DFT results

[HSE06 hybrid DFT] ordered Sn0.5Ge0.125Si0.375 (Amm2, No. 38), neutral Ge on the Si site (next to 2 Si and 2 Sn), vs. pure elements, 32 atoms/cell (remark: doubtful: it includes the strain energy of another functional's geometry): defect formation energy = -0.1 eV
[DFT (PBEsol)] RuSe2 (Pa-3), neutral Se vacancy, 24-atom cell, Se-rich: defect formation energy = 4.0 eV
[HSE06 hybrid DFT] Mg2CdZnTe4 (Amm2, No. 38), neutral Cd on the Zn site, vs. pure elements, 48 atoms/cell: defect formation energy = -0.1 eV
[OFR2] La3PdAl3Si2 (P31m, No. 157), neutral Si on the Al site, vs. pure elements, 27 atoms/cell (remark: doubtful: it includes the strain energy of another functional's geometry): defect formation energy = 0.2 eV
[HSE06 hybrid DFT] Y4SbAsSe2 (P2/m), neutral Y vacancy (next to 2 As, 1 Sb and 3 Se), 32-atom cell, from the pure elements (remark: doubtful: it includes the strain energy of another functional's geometry): defect formation energy = 2.3 eV
[HSE06 hybrid DFT] CeOsSi3 (I4mm, No. 107), neutral Ce-site vacancy, vs. pure elements, 25 atoms/cell (remark: doubtful: it includes the strain energy of another functional's geometry): defect formation energy = 5.5 eV
[DFT (PBEsol)] Sc2MnNi2 (C2/m, No. 12), neutral Mn-site vacancy, vs. pure elements, 30 atoms/cell: defect formation energy = 1.2 eV
[DFT (PBEsol)] CrAsSe (P213, No. 198), neutral H interstitial, vs. pure elements, 24 atoms/cell: defect formation energy = 0.5 eV
[DFT-LDA] RbAg3CdC6N6 (P312), neutral Cd-on-Ag antisite, 34-atom cell, from the pure elements (remark: doubtful: it includes the strain energy of another functional's geometry): defect formation energy = 0.5 eV
[SG4] zirconium monophosphide (R3m, No. 160), neutral P-site vacancy (site 2 of 2), 28-site supercell, μ_P at the P-rich limit (remark: doubtful: it includes the strain energy of another functional's geometry): defect formation energy = 4.0 eV
[HSE06 hybrid DFT] sigma-dinickel diphosphate, neutral P-site vacancy, vs. pure elements, 44 atoms/cell (remark: not the ground state; doubtful: it includes the strain energy of another functional's geometry): defect formation energy = 15.9 eV
[r2SCAN+SOC] Y2Ir3CoGa4 (P-4m2, No. 115), neutral Ir-site vacancy (4-fold site), vs. pure elements, 30 atoms/cell: defect formation energy = 1.3 eV
[HSE06 hybrid DFT] AgSn5 (Fmmm, No. 69), neutral Sn on the Ag site, 24-site supercell, μ_Sn at the Sn-rich limit (remark: doubtful: it includes the strain energy of another functional's geometry): defect formation energy = 1.5 eV
[HSE06 hybrid DFT] La2Zn4SnGe3 (P-4m2, No. 115), neutral La-site vacancy, vs. pure elements, 30 atoms/cell (remark: doubtful: it includes the strain energy of another functional's geometry): defect formation energy = 2.4 eV
[DFT (PBEsol)] MgCoNi2C (P4/mmm, No. 123), neutral Mg on the Co site, vs. pure elements, 30 atoms/cell: defect formation energy = 1.4 eV
[DFT (PBEsol)] Zr6CO (R32, No. 155), neutral interstitial C, vs. pure elements, 32 atoms/cell: defect formation energy = -1.6 eV